Calculated properties

Hg2Zn2S3Te (R3m), +1% biaxial strain in the (11-20) plane; DFT-r2SCAN; lattice parameter along the a axis 4.104 Å; lattice parameter c 41.52 Å; ρ 6.282 g/cm3; avg. NN distance rNN 2.451 Å; minimum first-shell coordination distance d_min of Zn 2.322 Å; largest Zn–ligand distance in the first coordination shell 2.475 Å
CaInAlSe4 (I-4, no. 82); DFT-HSE06; calculated minimum direct band gap 3.358 eV